Task: estimate the r²SCAN result for ScZr₂Ru₂ intermetallic in Cmcm, No. 63.
Answer: compression modulus 142 GPa

Q: What does r²SCAN give for CaZnSi (calcium zinc silicide) in Pnma, No. 62?
A: The ω_p is 1.82 eV, the Fermi velocity v_F (rms) is 4.45 ×10⁵ m/s, the product of resistivity and mean free path is 70.6 ×10⁻¹⁶ Ω m², the ω_p,min is 1.56 eV, the ħω_p (max) is 2.09 eV and the resistivity × MFP along the best axis is 56.8 ×10⁻¹⁶ Ω m².

Q: What does r²SCAN give for AcZn₂PN₄ in I4̄2m, No. 121?
A: The atomic volume is 12.5 A^3/atom.

Q: What does r²SCAN+rVV10 give for La₄SbAs₂P in P2/m, No. 10?
A: The D(E_F) with spin-orbit interaction is 0.04 per eV per atom.

Q: What does r²SCAN+rVV10 give for ReP₂H₈Br₆ in Fm3̄m, No. 225?
A: The phosphorus electric field gradient (V_zz) is 0.01 ×10²¹ V/m², the electric field gradient asymmetry η at the phosphorus nucleus is 0.00, the hydrogen electric field gradient (V_zz) is 1.69 ×10²¹ V/m², the electric field gradient asymmetry η at the hydrogen nucleus is 0.00, the abs(C_Q) for H is 0.116 MHz and the highest nuclear quadrupole resonance frequency of hydrogen is 0.087 MHz.

Q: What does r²SCAN give for LaNi₂Al₉ intermetallic in I4₁/amd, No. 141?
A: The reflectivity (450 nm) is 62 %, the reflectivity (550 nm) is 66 %, the reflectivity (633 nm) is 64 % and the reflectivity (650 nm) is 65 %.

Q: What does HSE06 give for C14H14FeO7 in P21?
A: The calculated bandgap is 4.62 eV.

Q: What does r²SCAN give for Bi₆O₈F in R3̄, No. 148?
A: The average Bi Bader charge is 1.81 e, the average O Bader charge is -1.25 e and the average F Bader charge is -0.86 e.

Task: estimate the r²SCAN result for NaNS₂O₄F₂ in P2₁/c, No. 14.
Answer: elastic tensor component C46 -0.5 GPa

Q: What does r²SCAN give for InNb₃S₆ (indium niobium sulfide) in P6₃/mcm, No. 193?
A: The indium electric field gradient (V_zz) is -4.76 ×10²¹ V/m², the electric field gradient asymmetry η at the indium nucleus is 0.00, the abs(C_Q) for In is 88.9 MHz, the highest nuclear quadrupole resonance frequency of indium is 14.8 MHz, the sulfur electric field gradient (V_zz) is 4.15 ×10²¹ V/m² and the electric field gradient asymmetry η at the sulfur nucleus is 0.38.

Q: What does r²SCAN give for YBi₂WO₈ (yttrium bismuth tungsten oxide) in Cmmm, No. 65?
A: The optical dielectric constant (real part, 633 nm) is 7.5 and the imaginary part of the dielectric function at 633 nm is 1.5.

Task: estimate the r²SCAN+U shifted to the HSE06 gap result for CsLiCeCl5 in C2/c.
Answer: photon energy hν at the 1 per micron onset of direct absorption 6.20 eV, calculated absorption onset relative to the band gap 1.38 eV, photon energy hν at the 10 per micron onset of direct absorption 7.80 eV, 589 nm absorption coefficient due to k-conserving transitions 0.00 per μm and ideal solar cell efficiency for a 0.5 μm thick absorber with direct absorption only 0.0 %

Task: estimate the r²SCAN result for TiTa₂Ir₃ intermetallic in Cmmm, No. 65.
Answer: interband contribution to ε_2 at 0.5 eV 77, interband contribution to ε_2 at 0.75 eV 38, interband contribution to ε_2 at 1 eV 20, interband contribution to ε_2 at 1.25 eV 8.6, interband contribution to ε_2 at 1.5 eV 11 and interband contribution to ε_2 at 2 eV 19

Q: What does r²SCAN+rVV10 shifted to the HSE06 gap give for C₈H₁₀O₃ in P1̄, No. 2?
A: The zero-frequency electronic refractive index is 1.65, the ε_∞ is 2.74, the refractive index at 589 nm is 1.68, the Δn(λ → ∞) is 0.228, the Δn(589 nm) is 0.248 and the Abbe number (ν_d) is 36.

Task: estimate the r²SCAN result for strontium disulfide in I4/mcm, No. 140.
Answer: energy separation ΔE to the next valence band 1.09 eV

Task: estimate the r²SCAN result for Sr₂RhCu₂ intermetallic in Immm, No. 71.
Answer: strontium 4d density of states at the Fermi energy per eV per strontium atom 0.35, rhodium 4d density of states at the Fermi energy per eV per rhodium atom 0.53 and copper 3d density of states at the Fermi energy per eV per copper atom 0.10

Task: estimate the r²SCAN+rVV10 result for C₁₄H₁₃BrN₂O₂S in P1̄, No. 2.
Answer: electron m* at 3° relative to the a axis 3.8 mₑ and electron mass 5° off the ab-plane normal 8.9 mₑ

Q: What does r²SCAN give for LuSn2 in Cmcm?
A: The D(E_F) with spin-orbit interaction is 0.38 per eV per atom.

Task: estimate the r²SCAN result for Na₃Ba(O₂)₄ in I4/mmm, No. 139.
Answer: resistivity–mean free path product along the worst axis 84.2 ×10⁻¹⁶ Ω m² and transport spin polarization -100 %

Q: What does r²SCAN+rVV10 give for Cs₂PaI₅F in I4mm, No. 107?
A: The E above hull is 48 meV/atom, the E_coh is 3.71 eV atom⁻¹, the mass per unit volume is 4.72 g/cm3 and the E_form (SOC) is -1.854 eV atom⁻¹.

Q: What does r²SCAN give for Rb₂GeTeO₆ in R3, No. 146?
A: The electron effective mass m* is 0.50 mₑ.

Q: What does r²SCAN give for HoHS in P6̄m2, No. 187?
A: The shortest Ho–H bond length is 2.14 angstrom and the shortest Ho–S bond length is 2.84 angstrom.

Task: estimate the r²SCAN result for scandium tantalate in P2₁/c, No. 14.
Answer: electron effective mass m* 0.74 mₑ

Task: estimate the r²SCAN result for CaBiAlO₄ (calcium bismuth aluminum oxide) in Cmcm, No. 63.
Answer: rate of change of the band gap with pressure -3.4 meV/GPa, calculated volumetric deformation potential of the energy gap 0.33 eV, calculated volume deformation potential of the minimum direct band gap 0.39 eV and hydrostatic bulk modulus 96.5 GPa